First-principles data

Task: estimate the PET-OMat-S (machine-learned potential) result for Co1 Ge1 Zr2 [Pmc2₁].
Answer: E_f -0.6 eV per atom

Task: estimate the mBEEF result for CrSb3Se6S2 [C2/m] (remark: doubtful: it includes the strain energy of another functional's geometry).
Answer: E_f -0.3 eV per atom

Task: estimate the SevenNet-l3i5 (machine-learned potential) result for Hf3Co [Cmcm].
Answer: E_f -0.3 eV per atom

Task: estimate the LDA result for Al1 Ge2 Mg1 Y1 [P3m1] (remark: doubtful: it includes the strain energy of another functional's geometry).
Answer: E_f -0.5 eV per atom

Task: estimate the MACE-MPA-0 (machine-learned potential) result for Fe1 Pt1 Sb2 Zr2 [I-42d].
Answer: E_f -0.8 eV per atom

Q: What does MACE-MPA-0 (machine-learned potential) give for Mg1 Mn1 Pt1 Rh1 [F-43m]?
A: The E_f is -0.5 eV per atom.

Task: estimate the optB86b-vdW result for Te8 Ti1 W1 Zr2 [C2/m] (remark: doubtful: it includes the strain energy of another functional's geometry).
Answer: E_f -0.6 eV per atom

Q: What does LDA give for an isolated sheet of In2 Te3 [P1] (number of layers: 1) (remark: doubtful: it includes the strain energy of another functional's geometry)?
A: The E_f is -0.1 eV per atom.

Task: estimate the r2SCAN result for As1 Pt2 Sn1 Sr1 [P2₁/m].
Answer: E_f -0.9 eV per atom

Task: estimate the HSE06 result for Al3 Au3 S1 Se5 [Cm].
Answer: E_f -0.7 eV per atom

Q: What does HSE06 give for Cu1 Ge1 Hf2 [P2₁/m] (remark: doubtful: it includes the strain energy of another functional's geometry)?
A: The E_f is -0.5 eV per atom.

Q: What does r2SCAN give for Ge3 Ni6 Sc4 Sn1 [Pm]?
A: The E_f is -0.6 eV per atom.

Task: estimate the MACE-MPA-0 (machine-learned potential) result for Bi4 Br3 Ca4 I1 O8 [Cm].
Answer: E_f -2.1 eV per atom

Task: estimate the PBEsol result for SrNbIr [P4/nmm].
Answer: E_f -0.3 eV per atom

Q: What does rMS-RPBEl give for Al1 In1 Mg6 [P4/mmm] (remark: doubtful: it includes the strain energy of another functional's geometry)?
A: The E_f is 0.0 eV per atom.

Task: estimate the mBEEF result for Ca1 Lu1 O4 Y1 [Cmc2₁] (remark: doubtful: it includes the strain energy of another functional's geometry).
Answer: E_f -3.6 eV per atom